First-principles data

compound, space group, system, functional, frequency below which heat is carried in 100 nm grains (50%) [cm-1], frequency below which heat is carried in 100 nm grains (90%) [cm-1]
PtZnCuO4, Imma, 300 K, r²SCAN, 88, 231
CaP, P-62m, at 300 K, r²SCAN, 118, 210
Y2BaS4, Cmcm, 300 K, r2SCAN+rVV10, 66, 168
CrSnP2O8, P21/m, 600 K, r2SCAN+U, 61, 207
germanium monophosphide (GeP), R-3m, 300 K, r2SCAN+rVV10, 102, 163
weberite-type NbNd3O7, Pnma, 300 K, r²SCAN, 72, 271
Al2BaTeO6, C2/c, 300 K, r²SCAN, 66, 319
ScYSe3, R3, 300 K, r2SCAN+rVV10, 50, 134
AlInCu2Se2S2, C2, 300 K, r²SCAN, 43, 76
Ni2La2O5, C2/c, 300 K, r2SCAN+U, 61, 260
PtHoSb, F-43m, 300 K, r²SCAN, 71, 136
Sr6BiFeB6O18, R-3, 300 K, r2SCAN+U, 51, 205
NbSr2N3, C2/c, 300 K, r²SCAN, 62, 280
spinel CdLu2S4, -, 600 K, r²SCAN, 41, 108
Al2SbP, P-4m2, at 300 K, r2SCAN+rVV10, 85, 193
GaCuF6, R-3, 600 K, r²SCAN, 92, 218
VMn2SbO6, P21/c, 600 K, r2SCAN+U, 76, 312
Ru3SrO9, P21/m, 600 K, r²SCAN, 84, 237
Ni8GeSi7, P-1, at 300 K, r²SCAN, 84, 155
tavorite lithium cobalt fluorosulfate, -, 300 K, r2SCAN+U, 71, 203
AlLiP2S6, C2/c, 600 K, r2SCAN+rVV10, 58, 132
SrBaSi, Pnma, 600 K, r²SCAN, 37, 119
Ga2GeS, I-42d, 600 K, r²SCAN, 57, 126
Ta2Ca3O8, Cmce, 600 K, r²SCAN, 54, 228